Simulation summary

ordered Hg0.2Zn0.8Se0.8Te0.2(100) surface (Imm2, orthorhombic), 4.2 Å film
functional: DFT (PBE)
average nearest-neighbor distance: 2.451 Å
extent of the slab's atomic coordinates along the surface normal: 2.894 Å
min. internuclear distance: 2.393 Å

CoAlO3(0001) surface (R-3, rhombohedral), 8.6 Å film
functional: DFT (PBEsol)
average nearest-neighbor distance: 1.825 Å
extent of the slab's atomic coordinates along the surface normal: 6.517 Å
min. internuclear distance: 1.772 Å

ordered GaAs0.2Sb0.8(010) surface (Cm, monoclinic), 8.5 Å film
functional: DFT (PBEsol)
average nearest-neighbor distance: 2.561 Å
extent of the slab's atomic coordinates along the surface normal: 7.103 Å
min. internuclear distance: 2.435 Å

BiPO4 (bismuth(III) phosphate) (Cmcm, orthorhombic), (100)-oriented surface, 10.5 Å film
functional: r2SCAN meta-GGA
average nearest-neighbor distance: 1.673 Å
extent of the slab's atomic coordinates along the surface normal: 9.319 Å
min. internuclear distance: 1.518 Å